Compound & Symmetry & System & Method & Remark & Result \\
\hline
monoclinic HfO2 & P21/c & C on O's site next to a vacancy of O, in its lowest form at each charge & HSE06 & the supercell may bias an open shell's anisotropy; not checked against measurements & slope of defect formation energy vs. (001) biaxial tensile strain, charge state -1, Fermi level at VBM -81 meV/%; formation energy strain slope, uniaxial tension ∥ [100], q = -1, E$_F$ − E$_{VBM}$ = 0 -69 meV/% \\
Hf$_{0.5}$Zr$_{0.5}$O$_2$:Er (Pca2₁, 6.25% cation-site substitution, 1.56% of O sites vacant for charge balance) & - & (111) epitaxial film, -2% biaxial strain, alloy modeled by one Hf$_{15}$Zr$_{15}$Er$_2$O$_{63}$ SQS & r²SCAN+rVV10 & - & mean q$_B$(Er) 2.19 e; mean q$_B$(Hf) 2.72 e; mean q$_B$(Zr) 2.68 e; mean q$_B$(O) -1.36 e \\
diamond cubic Si & Fd-3m & Mg on Si's site, charge +1, spin 3/2, about Td symmetry, nucleus: Si with 3 Si at 2.33 Å and 1 Mg at 2.59 Å, 2.59 Å from the atom with the most spin, mean of 4 alike & HSE06 & - & integrated spin magnetization in the atom's Voronoi volume 0.324 electrons; s-orbital spin population in the atom's PAW sphere 0.009 electrons; l = 1 component of the spin population in the atom's PAW sphere 0.130 electrons; d-orbital spin population in the atom's PAW sphere 0.003 electrons \\
SiO2 on Si(001) under 1.5% biaxial tension & - & Si atom (bonded to 1 O at 1.66 Å and 2 Si at 2.30 to 2.34 Å; 1.4 Å from the defect's centre; 0.9 Å into the Si from the interface) at an O vacancy (charge 0; 0.3 Å into the Si from the interface) in a stack & HSE06 & one small model of the interface & ground-state intrinsic atomic orbital (IAO) charge on the silicon atom 0.55 e \\
a-InGaZnO (In:Ga:Zn = 1:1:2) & - & In atom (bonded to 5 O and 1 H; to 5 O without the defect; 2.06 Å from the defect) at an O vacancy holding one H (charge -1; as H on metal; the missing O was bonded to 1 In, 1 Ga and 2 Zn; nearest metals Zn at 2.0 Å, Ga at 2.0 Å, In at 2.1 Å, Zn at 2.3 Å and Zn at 3.4 Å) & r2SCAN & such values missed their lab check, which had only other elements; a learned potential made the glass; it may ionize in a larger cell; metals trap two of the electrons, and in HSE06 such forms are almost never as stable as charge +1 & ¹¹⁵In quadrupole coupling C_Q (eQV_zz/h) -210 MHz; asymmetry parameter η of the electric field gradient tensor 0.80 \\
gas-phase dissociative electron attachment e⁻ + AsMe2(NHMe) → AsMe2 + NHMe⁻ & - & - & ωB97M-V//ωB97X-D3(BJ) & not checked against measurements & thermodynamic energy threshold E$_{thr}$ at 0 K 2.26 eV \\
gaseous Fe(CO)3(NCMe)⁺ & - & quartet, cation of: (acetonitrile)tricarbonyliron & r²SCAN-D4//ωB97X-D3(BJ) & a ground state's spin is unsure & relative electronic energy of the doublet state (quartet = 0) -0.28 eV \\
free-standing (001) slab of tetragonal (P42/nmc) ZrO$_2$ with 4 cation layers & - & 2 O removed from each face of the 26 Å² slab cell with 2 F added for each one, indexed using cell edges of 3.6, 3.6 and 5.2 Å & r²SCAN on r²SCAN+rVV10 geometries & not checked against measurements & total energy of the corresponding bulk phase relative to the bulk m-phase (P21/c) 79.8 meV per cation \\
a-InGaZnO (In:Ga:Zn = 4:2:3) & - & O atom (bonded to 2 In and 1 Ga at 1.87 to 2.14 Å), quenched sample no. 2, free of defects & r2SCAN & such values missed their lab check; a learned potential made the glass; the sign means little, as η is near 1 & ¹⁷O C_Q 4.31 MHz; asymmetry parameter η of the electric field gradient tensor 0.95 \\
bare β-Si3N4(10-10) & - & - & HSE06//r²SCAN+rVV10 & a thin slab's edges, which may be those of its other face & VBM vs. vacuum -5.69 eV; absolute CBM position (vacuum level at 0) -2.94 eV \\
a-InGaZnO$_4$ (low density, 5.24 g/cc) & - & O atom (bonded to 1 In, 2 Ga and 1 Zn; 3.18 Å from the defect) at interstitial H (charge -1; as a hydroxyl; nearest metals Ga at 2.4 Å, Zn at 2.8 Å, In at 2.9 Å, Ga at 3.0 Å and Ga at 3.2 Å) & LAK on r²SCAN geometries & such values missed their lab check; a learned potential made the glass; it may ionize in a larger cell; metals trap two of the electrons, and in HSE06 such forms are almost never as stable as charge +1; includes a lasting rearrangement of the glass & ¹⁷O C_Q -1.66 MHz \\
free-standing (001) slab of tetragonal (P42/nmc) Hf$_{0.5}$Zr$_{0.5}$O$_2$ with 6 cation layers & - & hkl relative to a 3.6 Å × 3.6 Å × 5.2 Å cell, alternating Hf and Zr cation planes, each surface covered with 2 HF per 26 Å² cell & LDA on r²SCAN+rVV10 geometries & not checked against measurements & total energy of the corresponding bulk phase relative to the bulk m-phase (P21/c) 84.5 meV per cation \\